[PBEsol] MoTe2 (molybdenum ditelluride), W on the Mo site (W_Mo) in a sheet, 1 out of 12: lattice constant a = 3.485 Å, height between the outermost atoms = 3.607 Å, mean distance from the doped site to its 6 nearest neighbours = 2.707 Å, change in area per atom = 0.037 %
[PBE] PtZr3S8 (No. 166): lattice constant a = 7.412 Å, lattice constant c = 17.24 Å
[PBEsol] SnSi5C6 (P3m1), B substituting for Si (site 5 of 5), 1 in 20: lattice constant a = 3.136 Å, lattice constant c = 15.55 Å, mean distance from the doped site to its 4 nearest neighbours = 1.791 Å, change in volume per atom = -1.494 %
[LDA] Si2CO6 (No. 5), N on the O site (N_O) (site 1 of 3), with 16.7% nitrogen: lattice constant a = 7.594 Å, lattice constant b = 4.895 Å, lattice constant c = 4.979 Å, mean distance from the doped site to its nearest neighbour = 1.394 Å, change in volume per atom = 2.215 %
[PBEsol] Al2AgCo (No. 123): lattice constant a = 2.854 Å, lattice constant c = 6.687 Å, density = 6.731 g/cm³, mean distance to the nearest neighbour = 2.540 Å, shortest distance between two atoms = 2.450 Å
[PBE] Mg2STe (Cm): lattice constant a = 15.81 Å, lattice constant b = 4.338 Å, lattice constant c = 7.456 Å, β of the conventional cell = 118.1 °
[PBE+D3(BJ)] ScSbSeTe2 (R3m), Cl substituting for Te (next to 3 Sc), 7.14% Cl: lattice constant a = 4.029 Å, lattice constant c = 29.37 Å, mean distance from the doped site to its 3 nearest neighbours = 2.666 Å, change in volume per atom = -0.782 %
[PBEsol] LuAl3 (P63/mmc): lattice constant a = 6.047 Å, lattice constant c = 4.586 Å, density = 5.853 g/cm³, mean distance to the nearest neighbour = 2.829 Å, shortest distance between two atoms = 2.782 Å